DFT results

DFT (PBEsol) predicts that the band of the Mo-Cl stretch of Cl bonded to Mo and W (one mode per cell) at the reacting site after the step MoCl4* → MoCl3* + Cl* (earlier: MoCl5 dissociates at its bond to Cl) on bare W(110) (1.1 nm² cell) (remark: the product may have lower forms) has a mean length of the bonds involved in the stretch of 2.368 Å. r2SCAN+rVV10 predicts that tetragonal (P42/nmc) Hf₀.₅Zr₀.₅O₂:Sr with Sr at a cation-site fraction of 3.12% and compensating V_O at an O-site fraction of 1.56% (in-plane lattice fixed to the polar phase's (111) plane at -1% biaxial strain, most stable orientation of this phase, one Zr₁₆Hf₁₅SrO₆₃ special quasirandom structure) (remark: this method missed its lab check; the tetragonal cell is distorted, and is tetragonal only on average) has an energy relative to the polar o-phase (Pca2_1) film of 29.6 meV per formula unit. DFT (LDA) predicts that a rutile TiO₂ supercell (16 formula units) with 1 Er and 1 Ta substituting for Ti atoms (lowest-energy configuration found, relaxed to zero stress, space group Cm, parent rutile axes with a ≤ b) (remark: not checked against measurements; the rutile cell can't hold a distortion that may lower it) has a unit-cell dimension a of 4.585 Å, a length of lattice vector b of 4.585 Å, a unit-cell edge length c of 2.960 Å, a volume per f.u. of 31.12 Å³ and a largest deviation of α, β or γ from 90° of 0.4 °. DFT (r2SCAN) gives an O atom (neighbours In at 2.15 Å (which has 5 O), In at 2.20 Å (4 O), In at 2.22 Å (6 O), In at 2.40 Å (6 O); 3.27 Å from the defect) at an O vacancy holding one H (charge 0; as H on metal; the missing O was bonded to 2 In and 1 Ga; nearest metals In at 2.0 Å, Ga at 2.2 Å, Ga at 2.9 Å, In at 3.3 Å and In at 3.6 Å) in amorphous In-Ga oxide (In:Ga = 3:1) (remark: not checked against measurements; a learned potential made the glass; it may ionize in a larger cell; this form is never the stable one in HSE06) a ¹⁷O Fermi contact term of -102 MHz, a ¹⁷O hyperfine principal value (smallest in magnitude) of -93.0 MHz, an intermediate-magnitude principal value of the ¹⁷O hyperfine tensor of -94.0 MHz and an oxygen-17 principal hyperfine parameter A of largest magnitude of -120 MHz. DFT (r2SCAN) predicts that an O atom (bonded to 1 In and 3 Zn; 3.18 Å from the defect) at an O vacancy (charge +2; the missing O was bonded to 2 In and 2 Zn; nearest metals In at 2.2 Å, Zn at 2.2 Å, In at 2.3 Å, Zn at 2.8 Å and Zn at 3.4 Å) in indium zinc oxide (amorphous, 1 In per 2 Zn) (remark: not checked against measurements; a learned potential made the glass; without the cell's charged background, about 0.2 eV higher per unit of positive charge; with the core hole its sign may differ) has an initial-state O 1s core-level binding energy shift relative to the O average in the defect-free film of 0.09 eV and an O 1s binding energy shift in the initial-state approximation, relative to the same atom without the defect of 0.16 eV. DD-PBE0 on HSE06 geometries predicts that a pair made of a Ge dopant on an Al site and a Zr dopant on an Al site in wurtzite AlN (charge +1, spin 1/2, about Cs symmetry, nucleus: N with 1 Ge at 1.85 Å, 2 Al at 1.91 Å and 1 Zr at 2.24 Å, 2.24 Å from the atom with the most spin) (remark: this charge is never the stable one) has a ¹⁴N nuclear quadrupole coupling constant of 1.97 MHz and a spin-up minus spin-down electron count in the atom's Voronoi cell of 0.051 electrons. transition-state theory with Eckart tunneling on PBE0-D3(BJ)//ωB97X-D3(BJ) predicts that the gas-phase abstraction Ru(acac)2(CO)2 + CH3 → Ru(CH3C(O)CHC(CH2)O)(acac)(CO)2 + CH4 (acac: acetylacetonate) (remark: not checked against measurements) has a log10 k at 100 °C (high-pressure limit, k in cm³ molecule⁻¹ s⁻¹) of -16.0, a log10 k at 200 °C (high-pressure limit, k in cm³ molecule⁻¹ s⁻¹) of -15.6, a log10 k at 300 °C (high-pressure limit, k in cm³ molecule⁻¹ s⁻¹) of -15.2 and a log10 k at 400 °C (high-pressure limit, k in cm³ molecule⁻¹ s⁻¹) of -14.9. r2SCAN+rVV10//rev-vdW-DF2 predicts that the elementary step AlH(CH₃)₂* → AlH(CH₃)* + CH₃* over the Al/Ir termination of IrAl(110) after deposition of 3.9 Al atoms per nm² (surface cell area 1.02 nm²) (remark: the same calculation in rev-vdW-DF2 missed its lab check on clean surfaces' barriers; an adsorbed state may be short-lived; the saddle is mainly another motion than the bond's breaking) has an Ea of the reverse step, with the products adsorbed apart as the reference of 1.94 eV.